| Crystal | Symmetry | Functional | Volume per atom [Å³/atom] |
|---|---|---|---|
| ordered PbSe0.8Te0.2 | C2/m | BLYP | 33.3 |